Calculated properties

Q: What does r2SCAN+rVV10//rev-vdW-DF2 give for CH<sub>3</sub>NCH<sub>2</sub>* → CH<sub>3</sub>NCH* + H* on Rh(111) (remark: the same calculation in rev-vdW-DF2 missed its lab check; the slab's lower magnetic state isn't used)?
A: The E<sub>a</sub> from the adsorbed reactant is 0.36 eV and the transition-state energy referenced to the vapour-phase reactant is -1.68 eV.

Q: What does rev-vdW-DF2 give for the reaction chd* → cyclo[CH2CHCHCHCHCH]* + H* on Ru(0001) precovered with 9.8 O per nm² (1.02 nm² cell, chd: 1,3-cyclohexadiene) (remark: this method missed its lab check on clean surfaces' barriers; the layer rearranges into a higher form than its reference, and a lower one may exist)?
A: The E<sub>a</sub> from the adsorbed reactant is 0.32 eV.

Q: What does r2SCAN+rVV10//rev-vdW-DF2 give for the reaction Cu(CF3C(O)CC(CF3)O)(vtms)* → Cu(vtms)* + CF3C(O)CC(CF3)O* on Al-terminated θ-CuAl2(001) (vtms: vinyltrimethylsilane, SiC5H12) (remark: the same calculation in rev-vdW-DF2 missed its lab check)?
A: The E<sub>a</sub> from the adsorbed reactant is 0.73 eV.

Q: What does r2SCAN+rVV10//rev-vdW-DF2 give for CH<sub>2</sub>CH<sub>2</sub>OH* → CH<sub>2</sub>CHOH* + H* on Mo(110) (remark: the same calculation in rev-vdW-DF2 missed its lab check)?
A: The E<sub>a</sub> from the adsorbed reactant is 0.32 eV.

Q: What does r2SCAN+rVV10//rev-vdW-DF2 give for the reaction AlClF* → AlCl* + F* on Al-terminated γ-TiAl(110) (remark: the same calculation in rev-vdW-DF2 missed its lab check; the slab's lower magnetic state isn't used)?
A: The E<sub>a</sub> from the adsorbed reactant is 0.66 eV.

Task: estimate the RPBE//rev-vdW-DF2 result for the reaction Ir(EtCp)(cod)* → Ir(cod)* + (EtCp)* on Ir(111) (cod: 1,5-cyclooctadiene) (remark: the saddle is mainly another motion than the bond's breaking; the reactant is unbound in this method, so this means little).
Answer: E<sub>a</sub> from the adsorbed reactant 1.37 eV

Task: estimate the RPBE//rev-vdW-DF2 result for the cleavage of the acetylacetonate ligand from adsorbed AlH<sub>2</sub>(acac) on Al/Ni-terminated NiAl(110) (both fragments remaining adsorbed) (acac: acetylacetonate).
Answer: E<sub>a</sub> from the adsorbed reactant 1.83 eV and transition-state energy referenced to the vapour-phase reactant 0.79 eV

Task: estimate the r2SCAN+rVV10//rev-vdW-DF2 result for the reaction CH2C(C)NH2* → CH2CC* + NH2* on Mo/N-terminated β-Mo2N(001) (remark: the same calculation in rev-vdW-DF2 missed its lab check; the program warned about an electronic state).
Answer: E<sub>a</sub> from the adsorbed reactant 1.12 eV

Q: What does RPBE//rev-vdW-DF2 give for the surface reaction CH<sub>3</sub>C(CH<sub>2</sub>)(CH<sub>3</sub>)N_ads → CH<sub>3</sub>C(CH<sub>2</sub>)CH<sub>3</sub>_ads + N_ads on tetragonal MoSi<sub>2</sub>(110) terminated by both Mo and Si atoms?
A: The E<sub>a</sub> from the adsorbed reactant is 0.57 eV.

Task: estimate the RPBE//rev-vdW-DF2 result for the reaction SiH2I2* → SiHI2* + H* on Si-terminated CoSi2(111) (remark: the saddle is mainly another motion than the bond's breaking; the reactant is unbound in this method, so this means little).
Answer: E<sub>a</sub> from the adsorbed reactant 0.25 eV

Task: estimate the rev-vdW-DF2 result for the reaction Sc(C2H5)Cp2* → ScCp2* + C2H5* on Al/Sc-terminated Al3Sc(111) (remark: this method missed its lab check; the saddle has no imaginary mode on a rigid slab).
Answer: E<sub>a</sub> from the adsorbed reactant 0.01 eV

Q: What does r2SCAN+rVV10//rev-vdW-DF2 give for the dissociation of adsorbed AlHCl into adsorbed AlCl and H on the Al/Co-terminated CoAl(110) surface (remark: the same calculation in rev-vdW-DF2 missed its lab check; the slab's lower magnetic state isn't used)?
A: The E<sub>a</sub> from the adsorbed reactant is 0.02 eV.

Task: estimate the r2SCAN+rVV10//rev-vdW-DF2 result for the dissociation of adsorbed SiBrCl into adsorbed SiBr and adsorbed Cl on the Si-terminated (021) surface of C49-TiSi<sub>2</sub> (indexed with a < c < b) (remark: the same calculation in rev-vdW-DF2 missed its lab check).
Answer: E<sub>a</sub> from the adsorbed reactant 0.59 eV

Task: estimate the r2SCAN+rVV10//rev-vdW-DF2 result for CH<sub>2</sub>CNCH<sub>2</sub>* dissociation into CH<sub>2</sub>N* and CH<sub>2</sub>C* on the Al/Rh-terminated RhAl(110) surface (remark: the same calculation in rev-vdW-DF2 missed its lab check).
Answer: E<sub>a</sub> from the adsorbed reactant 1.13 eV

Q: What does RPBE//rev-vdW-DF2 give for *SiHN(C(CH<sub>3</sub>)(NCH<sub>3</sub>))(CH<sub>3</sub>) dissociation to *Me-amd + *SiH on the Ni termination of δ-Ni<sub>2</sub>Si(100) (unit cell with b < a < c) (Me-amd: N,N'-dimethylacetamidinate)?
A: The E<sub>a</sub> from the adsorbed reactant is 0.72 eV.

Q: What does r2SCAN+rVV10//rev-vdW-DF2 give for CCCCC* dissociation into CCC* and C2* on the Ni/Si-terminated NiSi(111) surface (remark: the same calculation in rev-vdW-DF2 missed its lab check; the surface itself rearranges)?
A: The E<sub>a</sub> from the adsorbed reactant is 1.07 eV.